{"compound": "4H-SiC", "space_group": "P63mc, #186", "system": "Va_C–Mg_Si pair, 4H polytype, charge -2, on the C site with 4 Si at 1.88 to 1.90 Å and the Si site with 4 C at 1.88 to 1.89 Å, atom: Mg with 3 C at 2.10 to 2.16 Å, part of the defect", "method": "HSE06 ΔSCF on r²SCAN geometries", "remark": "such values missed their lab check, which had only other elements; the frozen core may make Mg's shifts 10 to 20% too large", "core-level Mg 2p binding-energy shift (relative to Mg on Si's site at charge -2) [eV]": 0.92}
{"compound": "tetragonal SrTiO3", "space_group": "I4/mcm", "system": "F on O's site next to Mg on Ti's site, charge -1, on the O site with 2 Ti at 1.96 Å and 4 Sr at 2.76 Å, atom: Mg with 5 O at 1.99 to 2.02 Å and 1 F at 2.00 Å, part of the defect", "method": "r²SCAN ΔSCF", "remark": "such values missed their lab check, which had only other elements; the frozen core may make Mg's shifts 10 to 20% too large", "core-level Mg 2p binding-energy shift (relative to Mg on Ti's site at charge -2) [eV]": 0.24, "initial-state part of the Mg 2p shift (relative to Mg on Ti's site at charge -2) [eV]": 0.19, "final-state (screening) part of the Mg 2p shift (relative to Mg on Ti's site at charge -2) [eV]": 0.05}
{"compound": "rutile (TiO2)", "system": "Va_O–Mg_Ti pair, charge 0, atom: Mg with 5 O at 1.94 to 2.03 Å, part of the defect", "method": "HSE06 ΔSCF on r²SCAN geometries", "remark": "such values missed their lab check, which had only other elements; the frozen core may make Mg's shifts 10 to 20% too large", "core-level Mg 2p binding-energy shift (relative to Mg on Ti's site at charge -2) [eV]": 0.36}
{"compound": "HfZrO4", "space_group": "Pc, #7", "system": "Ti_Hf–Mg_Hf pair, polar orthorhombic phase, Hf and Zr in alternate (001) planes, charge 0, atom: Mg with 7 O at 2.00 to 2.56 Å, part of the defect", "method": "r²SCAN ΔSCF", "remark": "such values missed their lab check, which had only other elements; the frozen core may make Mg's shifts 10 to 20% too large", "core-level Mg 2p binding-energy shift (relative to Mg on Hf's site at charge -2) [eV]": 0.26, "initial-state part of the Mg 2p shift (relative to Mg on Hf's site at charge -2) [eV]": 0.28, "final-state (screening) part of the Mg 2p shift (relative to Mg on Hf's site at charge -2) [eV]": -0.02}
{"compound": "cuprite Cu2O", "system": "Mg_Cu–Mg_Cu pair, charge +2, atom: Mg with 4 O at 1.94 to 2.12 Å, part of the defect", "method": "r²SCAN ΔSCF", "remark": "such values missed their lab check, which had only other elements; the frozen core may make Mg's shifts 10 to 20% too large", "core-level Mg 2p binding-energy shift (relative to Mg on Cu's site at charge +1) [eV]": 0.51, "initial-state part of the Mg 2p shift (relative to Mg on Cu's site at charge +1) [eV]": 0.53, "final-state (screening) part of the Mg 2p shift (relative to Mg on Cu's site at charge +1) [eV]": -0.02}